First-principles data

When Sc7In (space group Fm-3m) is calculated with DFT (LDA) (remark: without LO-TO splitting), the top zone-centre optical mode is 230 cm⁻¹.
We ran r2SCANh on CdMg$_{2}$O$_{3}$ (space group P4$_{2}$/mmc, #131) (cell parameters taken from Mg$_{2}$ZnO$_{3}$) and found that its calculated bandgap is 2.5 eV.
We ran r2SCAN+SOC on Al$_{2}$AgAsSe$_{2}$ (space group I-4m2, #119) and found that its enthalpy of formation is -0.7 eV/atom.
We ran DFT-r2SCAN on half-Heusler PtTiGe (space group F-43m, #216) (uniaxial strain ∥ [001]: +2%, transverse dimensions constant) and found that its lowest zone-center optical phonon frequency (negative if imaginary) is 186.9 cm⁻¹.
We ran MACE-MPA-0 (machine-learned potential) on BaLa2Se3 (space group P-3m1) and found that its enthalpy of formation is -2.0 eV/atom.
When WVN (space group P2/m) is calculated with DFT-PBEsol, the mean density of states in a window of roughly ±0.2 eV centred on E$_{F}$ is 0.537 states/eV per atom, the shear modulus (VRH average) is 112.3 GPa, the Young's modulus (Voigt–Reuss–Hill average) is 301.2 GPa, the polarization-averaged intraband plasma energy is 3.091 eV, the directionally averaged resistivity–mean free path product is 15.82 10⁻¹⁶ Ω m² and the Poisson's ratio (Voigt–Reuss–Hill average) is 0.340.
We ran DFT-PBEsol on Sc$_{6}$O (space group P-31m, #162) and found that its lowest zone-center optical phonon frequency (negative if imaginary) is 152.9 cm⁻¹.
We ran DFT-PBEsol on Al$_{5}$CuPt$_{2}$ (space group Pm, #6) and found that its room-temperature resistivity is 19 μΩ cm.
We ran DFT-PBEsol on CuRhIn$_{4}$ (space group I422, #97) and found that its enthalpy of formation is -0.2 eV/atom.
We ran r2SCAN+rVV10 on VAgBaNaSe$_{4}$ (space group I-4, #82) and found that its mean density of states in a window of roughly ±0.2 eV centred on E$_{F}$ is 0.431 states/eV per atom, its spin polarization near E$_{F}$ is 98.95 % and its highest spin magnetic moment among all atomic sites is 1.230 Bohr magnetons.
When ZnAu$_{2}$Cu (space group I-4m2, #119) is calculated with MACE-MPA-0 (machine-learned potential), the bulk modulus B$_{0}$ is 124 GPa.
When SnGaSe$_{3}$ (space group P-31m, #162) is calculated with DFT (LDA) (remark: without LO-TO splitting), the top zone-centre optical mode is 235 cm⁻¹.
We ran PBEsol+DMFT on PdScP (space group F-43m, #216) and found that its maximum dynamically screened moment of a d shell in the paramagnetic state is 0.000 Bohr magnetons and its max. instantaneous d moment is 0.794 Bohr magnetons.
We ran DFT-r2SCAN on Sc$_{2}$Cu$_{2}$GeSn (space group P3m1, #156) and found that its enthalpy of formation is -0.6 eV/atom.
We ran SevenNet-l3i5+D3(BJ) (machine-learned potential) on TlSeO$_{3}$F (space group P2$_{1}$/m, #11) and found that its mean atomic volume is 17 Å3/atom.
When GaNb (space group Cmcm, #63) is calculated with DFT (LDA) (remark: doubtful: it includes the strain energy of another functional's geometry), the enthalpy of formation is -0.4 eV/atom.
We ran DD-RSH-CAM on HfLi$_{2}$BaSe$_{3}$S (space group Cm, #8) and found that its calculated bandgap is 3.8 eV.
When MoTiTa$_{2}$P$_{4}$ (space group P3m1, #156) is calculated with r2SCAN+SOC, the mean density of states in a window of roughly ±0.2 eV centred on E$_{F}$ is 0.321 states/eV per atom.
When HfNb3AuIn (space group P1) is calculated with PET-MAD-S 1.6 (machine-learned potential), the enthalpy of formation is -0.2 eV/atom.
We ran DFT-HSE06 on AuPdPt$_{4}$ (space group P2/m, #10) and found that its mean density of states in a window of roughly ±0.4 eV centred on E$_{F}$ is 0.851 states/eV per atom and its highest Gamma-point phonon wavenumber of the calculated cell is 204.9 cm⁻¹.
We ran rev-vdW-DF2 on BSeF (space group P3m1) and found that its shear modulus (VRH average) is 26.54 GPa, its Young's modulus (Voigt–Reuss–Hill average) is 64.02 GPa, its C$_{11}$ is 160.0 GPa, its C$_{12}$ is 24.68 GPa and its C$_{13}$ is 4.49 GPa.
We ran WC on Sr2CaInN (space group P4/mmm) and found that its mean density of states in a window of roughly ±0.2 eV centred on E$_{F}$ is 0.951 states/eV per atom.
We ran PET-OMat-S (machine-learned potential) on CdZnFe$_{2}$Ti$_{8}$ (space group I4/mmm, #139) (-0.75% [001] uniaxial strain) (remark: without LO-TO splitting) and found that its top zone-centre optical mode is 331 cm⁻¹.
We ran PBEsol+SOC on Y2RuNi (space group P4/mmm) and found that its mean density of states in a window of roughly ±0.4 eV centred on E$_{F}$ is 0.490 states/eV per atom.
We ran DFT-PBEsol on CdSr$_{2}$O$_{3}$ (space group Immm, #71) (remark: without LO-TO splitting) and found that its top zone-centre optical mode is 623 cm⁻¹.
We ran PET-OMAD-S (machine-learned potential) on AlAgAu$_{2}$ (space group Cmmm, #65) and found that its mean atomic volume is 16 Å3/atom.
When B5N3AsP (space group Amm2) is calculated with DFT-r2SCAN, the enthalpy of formation is -0.4 eV/atom.
We ran DFT-HSE06 on RuSrO$_{3}$ (space group I4/mcm, #140) (-0.5% biaxial strain parallel to (110)) and found that its calculated bandgap is 0.0 eV. In the lab, unstrained RuSrO3 (Pnma) shows a band gap of 0 eV (a metal, no gap).
When Cu2CdSiSSe3 (space group Cm) (-1.6% uniaxial strain along [100]) is calculated with PET-MAD-S 1.6+D3(BJ) (machine-learned potential) (remark: without LO-TO splitting), the top zone-centre optical mode is 459 cm⁻¹.
We ran DFT-r2SCAN on GaGe$_{2}$Sb (space group I-42d, #122) and found that its mean density of states in a window of roughly ±0.2 eV centred on E$_{F}$ is 0.010 states/eV per atom.
We ran DFT-PBEsol on SnSi$_{5}$C$_{6}$ (space group P3m1, #156) and found that its C$_{13}$ is 61.31 GPa, its C$_{33}$ is 502.5 GPa, its C$_{44}$ is 127.4 GPa, its Poisson's ratio (Voigt–Reuss–Hill average) is 0.193, its Vickers hardness predicted by an empirical model is 23.54 GPa and its isotropic aggregate V$_{P}$ is 10.01 km/s.
We ran PET-OMat-S (machine-learned potential) on GaAgC$_{4}$N$_{4}$ (space group P-43m, #215) and found that its enthalpy of formation is 0.3 eV/atom.